DFT results

Formula  Symmetry  System  Functional  Remark  Result
VN  P-6m2  Ag migration by the vacancy mechanism, on V's site, paired with a vacancy of V  r²SCAN  a structure wasn't relaxed in its final electronic state  Bader charge of Ag in the lowest-energy configuration 0.52 e; m_Ag, lowest-energy state 0 μ_B; ground-state relaxation volume 4.3 Å3; shortest Ag–N interatomic distance in the most stable configuration 2.18 Å; shortest Ag–V interatomic distance in the most stable configuration 2.61 Å
substrate-free 1L-SnO with one adsorbed Cl atom  -  -  r²SCAN+rVV10  such values missed their lab check  ε(+1/-1) − E<sub>v</sub> 1.24 eV; E<sub>c</sub> − ε(+1/-1) 2.18 eV; position of the +1/-1 defect transition level relative to E<sub>vac</sub> -4.61 eV
N_O near the a-Al<sub>2</sub>O<sub>3</sub>/a-InGa<sub>3</sub>Zn<sub>2</sub>O<sub>8</sub> interface  -  5.2 Å into the amorphous Al2O3 from interface 1, at a site bonded to 4 Al  HSE06  one site in one model; includes a wider rearrangement of the stack; not converged with the cell's size; this method missed its lab check  defect level (+5/+3) above E<sub>V</sub> of a-InGa<sub>3</sub>Zn<sub>2</sub>O<sub>8</sub> 1.60 eV; separation between the amorphous InGa<sub>3</sub>Zn<sub>2</sub>O<sub>8</sub> conduction-band edge and the +5/+3 trap level, E<sub>C</sub> − E<sub>t</sub> 1.26 eV; defect level (+5/+3) above E<sub>V</sub> of a-Al<sub>2</sub>O<sub>3</sub> 1.25 eV; separation between the amorphous Al<sub>2</sub>O<sub>3</sub> conduction-band edge and the +5/+3 trap level, E<sub>C</sub> − E<sub>t</sub> 4.19 eV; defect level (+3/+1) above E<sub>V</sub> of a-InGa<sub>3</sub>Zn<sub>2</sub>O<sub>8</sub> 1.77 eV; separation between the amorphous InGa<sub>3</sub>Zn<sub>2</sub>O<sub>8</sub> conduction-band edge and the +3/+1 trap level, E<sub>C</sub> − E<sub>t</sub> 1.09 eV
regular Si-N bond near the interface of nitrided SiO<sub>2</sub> on Si(001)  -  1.5 Å into the amorphous SiO2 from interface 1, total charge 0, reaction: Si-N + NH3 → Si-NH2 + H-N  HISS + transition-state theory with a kT/h prefactor  one path at one site in one model; not checked against measurements  order of magnitude, log10(k/s⁻¹), of the forward rate with zero-point vibrational energy correction at 125 °C 2.6; order of magnitude, log10(k/s⁻¹), of the forward rate with zero-point vibrational energy correction at 400 °C 7.1; decadic logarithm of the ZPVE-corrected rate constant of the reverse reaction in s⁻¹ at 125 °C 7.7; decadic logarithm of the ZPVE-corrected rate constant of the reverse reaction in s⁻¹ at 400 °C 10.1